First-principles data

Crystal, System, Theory, Remark, Result
a-GeSe2, "one Kr atom, at one cell's bottleneck, in a ring of 10 Ge and 10 Se atoms, centred 2.55 Å from the nearest atom of the undisturbed glass, closest contact Kr to Se 3.10 Å", rev-vdW-DF2 on r²SCAN+rVV10 geometries, not checked against measurements; a learned potential made the glass, "E_a for permeation (highest transition state on the easiest route through the glass vs. the free gas) 0.51 eV; activation energy for diffusion, from the most stable site to the top of the easiest path through the glass 0.70 eV"
a-SnO2, "one Kr atom, at one cell's bottleneck, in a ring of 5 Sn and 5 O atoms, centred 1.62 Å from the nearest atom of the undisturbed glass, closest contact Kr to O 2.47 Å", PBE0-D3(BJ) on r²SCAN+rVV10 geometries, not checked against measurements; a learned potential made the glass; bonds of the glass change, "E_a for permeation (highest transition state on the easiest route through the glass vs. the free gas) 4.96 eV; activation energy for diffusion, from the most stable site to the top of the easiest path through the glass 4.69 eV"
amorphous LaAlO3, "one Ar atom, at one cell's bottleneck, in a ring of 1 Al, 4 La and 5 O atoms, centred 1.65 Å from the nearest atom of the undisturbed glass, closest contact Ar to O 2.60 Å", rev-vdW-DF2 on r²SCAN+rVV10 geometries, not checked against measurements; a learned potential made the glass; bonds of the glass change, "E_a for permeation (highest transition state on the easiest route through the glass vs. the free gas) 2.79 eV; activation energy for diffusion, from the most stable site to the top of the easiest path through the glass 1.87 eV"
a-GeS2, "one H2O molecule, single-cell bottleneck, center-to-nearest-atom distance 2.58 Å in the pristine glass, closest approach 2.44 Å between H and S", r²SCAN+rVV10, "not checked against measurements; a learned potential made the glass; what the saddle joins is unconfirmed; the barrier is only a lower bound for its path; one of the path's saddles is unconfirmed, so the barrier may be too low; a lower path may be missing", "E_a for permeation (highest transition state on the easiest route through the glass vs. the free gas) 0.09 eV; activation energy for diffusion, from the most stable site to the top of the easiest path through the glass 1.53 eV; zero-point contribution to the permeation barrier 0.06 eV"
a-WO3, "one He atom, single-cell bottleneck, center-to-nearest-atom distance 3.65 Å in the pristine glass, closest approach 3.64 Å between He and O", r²SCAN+rVV10, "not checked against measurements; a learned potential made the glass; its cells are open ones, with large voids; the top is approximate, as no saddle converged", E_a for permeation (highest transition state on the easiest route through the glass vs. the free gas) -0.01 eV; zero-point contribution to the permeation barrier 0.01 eV
a-As2Se3, one N2 molecule, r²SCAN on r²SCAN+rVV10 geometries, "not checked against measurements; a learned potential made the glass; in some cells one of the path's saddles is unconfirmed, so the barrier may be too low, or a lower path may be missing, or the top is approximate, as no saddle converged, or what the saddle joins is unconfirmed, or the barrier is only a lower bound for its path", "median E_a for permeation (highest transition state on the easiest route through the glass vs. the free gas, n = 5 cells) 1.21 eV; activation energy for diffusion, from the most stable site to the top of the easiest path through the glass (median of 5 cells) 1.02 eV"
a-Sc2O3, one H2 molecule, rev-vdW-DF2 on r²SCAN+rVV10 geometries, "not checked against measurements; a learned potential made the glass; for the intact gas, which may also react with the glass; in some cells the top is approximate, as no saddle converged, or a lower path may be missing", "median E_a for permeation (highest transition state on the easiest route through the glass vs. the free gas, n = 5 cells) 1.95 eV; activation energy for diffusion, from the most stable site to the top of the easiest path through the glass (median of 5 cells) 1.29 eV"
porous organosilicate glass (SiCOH) with a CH3:Si ratio of 2:3 (Si27C18O45H54 model), "one NO molecule, single-cell bottleneck, center-to-nearest-atom distance 3.03 Å in the pristine glass, closest approach 2.99 Å between O and H", PBE0-D3(BJ) on r²SCAN+rVV10 geometries, "not checked against measurements; the glass is a bond-switching model; the search can miss sites where the gas takes an electron or reacts; a lower path may be missing; the top is approximate, as no saddle converged", "E_a for permeation (highest transition state on the easiest route through the glass vs. the free gas) -0.11 eV; activation energy for diffusion, from the most stable site to the top of the easiest path through the glass 0.09 eV"
"SiO2 (amorphous, Si:OH = 6:1, model formula Si36O75H6)", "one Cl2 molecule, single-cell bottleneck, center-to-nearest-atom distance 2.2 Å in the pristine glass, closest approach 2.75 Å between Cl and H", rev-vdW-DF2 on r²SCAN+rVV10 geometries, not checked against measurements; the glass is a bond-switching model, "E_a for permeation (highest transition state on the easiest route through the glass vs. the free gas) 0.82 eV; activation energy for diffusion, from the most stable site to the top of the easiest path through the glass 1.39 eV"
amorphous SiOₓ with x = 1.5 (modelled as Si44O66), "one HF molecule, at one cell's bottleneck, in a ring of 7 Si and 7 O atoms, centred 2.33 Å from the nearest atom of the undisturbed glass, closest contact H to O 1.53 Å", r²SCAN+rVV10, not checked against measurements; the glass is a bond-switching model, "E_a for permeation (highest transition state on the easiest route through the glass vs. the free gas) 0.06 eV; activation energy for diffusion, from the most stable site to the top of the easiest path through the glass 0.69 eV; zero-point contribution to the permeation barrier 0.08 eV"